First-principles data

- CH3 adsorbed on Si-terminated NbSi2(10-12) precovered with 5.2 I per nm², 1.53 nm² cell: RPBE//rev-vdW-DF2 (remark: the same calculation in rev-vdW-DF2 missed its lab check on clean surfaces) adsorption energy (negative if bound) -2.09 eV, change in adsorption energy from the clean surface (positive if weaker) -0.06 eV
- Al(CH3)2F on the (111) surface of platinum: optB88-vdW//rev-vdW-DF2 (remark: the same calculation in rev-vdW-DF2 missed its lab check; a bond is so stretched that an adsorbate may be little more than its pieces) adsorption energy (negative if bound) -2.30 eV, formation energy (against Al(s), CH4(g), HF(g) and H2(g)) -2.64 eV
- surface-bound Al(CH3)2F on aluminum-terminated Ni2Al3(10-11): rev-vdW-DF2 (remark: this method missed its lab check) adsorption energy (negative if bound) -1.71 eV, formation energy (against Al(s), CH4(g), HF(g) and H2(g)) -1.80 eV
- SiH2(NEt2)2 adsorbed on 4H-SiC(0001), with one H on each top Si atom, coverage 0.64 per nm², intact: HSE06-D3//r²SCAN+rVV10 (remark: not checked against measurements) adsorption energy (negative if bound) -0.67 eV
- Al(N(CH3)2)2(CH3) adsorbed on Al-terminated D023-ZrAl3(110): r²SCAN+rVV10//rev-vdW-DF2 (remark: the same calculation in rev-vdW-DF2 missed its lab check) adsorption energy (negative if bound) -3.01 eV, formation energy (against Al(s), CH4(g), NH3(g) and H2(g)) 1.46 eV
- HCOOH adsorbed on Ir(111) precovered with 2.5 Me-amd per nm², 1.61 nm² cell, Me-amd: N,N'-dimethylacetamidinate: r²SCAN+rVV10//rev-vdW-DF2 (remark: the same calculation in rev-vdW-DF2 missed its lab check on clean surfaces) adsorption energy (negative if bound) -0.93 eV
- CHF3 adsorbed on Si0.5Ge0.5(100), with OH on each dimer's Si and H on its Ge, on alternate sides of the row, coverage 0.82 per nm², intact: rev-vdW-DF2//r²SCAN+rVV10 (remark: not checked against measurements; one random arrangement of the alloy) adsorption energy (negative if bound) -0.28 eV
- pyridine adsorbed on bare WC(0001), ending in W, associative (non-dissociative) adsorption at 1.14 nm⁻²: r²SCAN+rVV10 (remark: this method missed its lab check) adsorption energy (negative if bound) -3.03 eV
- Ti(OiPr)4 adsorbed on chlorinated monoclinic HfO2(-111), with 2.3 terminal Cl and 6.9 bridging Cl per nm², associative (non-dissociative) adsorption at 0.57 nm⁻²: rev-vdW-DF2//r²SCAN+rVV10 (remark: not checked against measurements) adsorption energy (negative if bound) -0.85 eV
- RuCp2 adsorbed on hydroxylated monoclinic ZrO2(001), with 7.5 bridging OH per nm², associative (non-dissociative) adsorption at 0.93 nm⁻²: r²SCAN+rVV10 (remark: not checked against measurements) adsorption energy (negative if bound) -0.73 eV
- HCOOH adsorbed on a free monolayer of WS2, coverage 0.72 per nm², intact: rev-vdW-DF2//r²SCAN+rVV10 (remark: not checked against measurements) adsorption energy (negative if bound) -0.22 eV
- O3/β-Si3N4(0001) with 6.0 nm⁻² Si–H and 6.0 nm⁻² NH, associative (non-dissociative) adsorption at 0.67 nm⁻²: RPBE-D3//r²SCAN+rVV10 (remark: not checked against measurements; the gap nearly closes, so it's sensitive to the cell and method; at best metastable, as a reacted form is lower in r2SCAN+rVV10) adsorption energy (negative if bound) -0.50 eV